Simulation summary

Task: estimate the TASK result for interstitial O near the interface of HfSiO4 on Si(001) (0.8 Å into the Si from interface 2, the lower (001) face of Si against HfSiO4, bonded to 2 Si at charge 0, bonded to 1 Hf + 1 Si at charge -2) (remark: one site in one model; one charge is only metastable; includes a wider rearrangement of the stack; the defect moves or rebonds away from this site; its depth differs with its charge; the same calculation in HSE06 missed its lab check).
Answer: thermodynamic transition level ε(-1/-2) relative to the Si valence band maximum -0.32 eV